When Ba2 F1 K1 O4 Si1 in #140 is calculated with r²SCAN, the magnetic moment per atom is 0.00 μB/atom.
We ran r²SCAN on B82-Zr2Al and found that its magnetic moment per atom is 0.00 μB/atom.
We ran r²SCAN on Co1 Nb1 in #221 and found that its magnetic moment per atom is 0.93 μB/atom.
We ran HSE06 on Cu3 Se2 Ta1 Te2 in #216 and found that its magnetic moment per atom is 0.00 μB/atom.
When InNbCl3 in R-3 is calculated with r²SCAN+rVV10, the magnetic moment per atom is 0.00 μB/atom.
When Co4 Ga5 Pt1 in #83 is calculated with r²SCAN, the magnetic moment per atom is 0.00 μB/atom.
When Cd1 Cs1 Rb1 Sn1 Te4 in #43 is calculated with r²SCAN+rVV10, the magnetic moment per atom is 0.00 μB/atom.
We ran r²SCAN on Ba1 O6 Pd2 Sr3 in #25 and found that its magnetic moment per atom is 0.00 μB/atom.
When Pb7Bi4Te11Se2 in P-1 is calculated with r²SCAN+rVV10, the magnetic moment per atom is 0.00 μB/atom.
When InGe3As3Se in F222 is calculated with HSE06, the magnetic moment per atom is 0.00 μB/atom.
We ran r²SCAN on Ge1 K4 Ru1 in #129 and found that its magnetic moment per atom is 0.04 μB/atom.
We ran r²SCAN on Co1 Ge3 Th1 in #107 and found that its magnetic moment per atom is 0.00 μB/atom.
We ran r²SCAN on NaN3 in Pnnm and found that its magnetic moment per atom is 0.00 μB/atom.
We ran r²SCAN on Ge3 N4 in #31 and found that its magnetic moment per atom is 0.00 μB/atom.
When Bi2 O12 Sr2 Ti3 Zn1 in #101 is calculated with r²SCAN, the magnetic moment per atom is 0.00 μB/atom.
We ran r²SCAN on Nd1 Rh1 Se3 in #63 (remark: 4f moments left out) and found that its magnetic moment per atom is 0.00 μB/atom.
We ran r²SCAN on C1 Co1 Y1 in #123 and found that its magnetic moment per atom is 0.00 μB/atom.
When C1 Hf1 N1 Ta1 in #160 is calculated with r²SCAN, the magnetic moment per atom is 0.00 μB/atom.
We ran r²SCANh on ZnMoO4 in P2/c and found that its magnetic moment per atom is 0.00 μB/atom.
When LuGaO3 in P63/mmc is calculated with r²SCAN, the magnetic moment per atom is 0.00 μB/atom.
We ran r²SCAN+U on Ti2Sb2O7 in P21 and found that its magnetic moment per atom is 0.00 μB/atom.
When B3 Ru1 in #187 is calculated with r²SCAN, the magnetic moment per atom is 0.00 μB/atom.
When As1 Co1 Te1 in #14 is calculated with r²SCAN+rVV10, the magnetic moment per atom is 0.00 μB/atom.
We ran r²SCAN on B2 C2 O1 Ti4 in #187 and found that its magnetic moment per atom is 0.00 μB/atom.